{"formula": "Zn3Ge2Te5", "sg": "P3m1", "xc": "r2SCAN+rVV10", "static dielectric constant": 42.2}
{"formula": "Hf₂Sm₂O₇ pyrochlore", "xc": "DFT-r2SCAN", "static dielectric constant": 32.0}
{"formula": "gamma-TeO2", "sg": "P212121", "xc": "DFT-r2SCAN", "static dielectric constant": 15.2, "measured": "TeO2 (P41212): static permittivity = 23.4 (single crystal, 298 K)"}
{"formula": "ScTlS₂", "sg": "No. 166", "xc": "DFT-r2SCAN", "static dielectric constant": 29.6}
{"formula": "CsV₃O₁₂Te₂", "sg": "No. 173", "xc": "DFT-r2SCAN", "static dielectric constant": 12.7}
{"formula": "Ca2MgF6", "sg": "P312", "xc": "DFT-r2SCAN", "static dielectric constant": 8.5}
{"formula": "CsGeClF₂", "sg": "No. 11", "xc": "r2SCAN+rVV10", "static dielectric constant": 6.9}
{"formula": "KSCN (potassium sulfocyanide)", "sg": "No. 31", "xc": "DFT-r2SCAN", "static dielectric constant": 4.2, "measured": "KSCN (Pbcm): static permittivity = 7.9 (298 K, at 2 MHz)"}
{"formula": "BiBr₂F", "sg": "No. 71", "xc": "r2SCAN+rVV10", "static dielectric constant": 26.7}
{"formula": "CaCN2", "sg": "P63/mmc", "xc": "DFT-r2SCAN", "static dielectric constant": 7.6}
{"formula": "VO₂F (vanadium dioxide fluoride)", "sg": "No. 4", "xc": "r2SCAN+rVV10", "static dielectric constant": 18.1}
{"formula": "ZnGa4P4S", "sg": "Imm2", "xc": "DFT-r2SCAN", "static dielectric constant": 11.0}